Compound; Space group; Method; Interband part of Im ε(ω) at a photon energy of 0.5 eV; Interband part of Im ε(ω) at a photon energy of 0.75 eV; Interband part of Im ε(ω) at a photon energy of 1 eV; Interband part of Im ε(ω) at a photon energy of 1.25 eV; Interband part of Im ε(ω) at a photon energy of 1.5 eV; Interband part of Im ε(ω) at a photon energy of 2 eV
Mg8Pd2Cu; C2/m; r²SCAN; 111; 56; 34; 25; 18; 12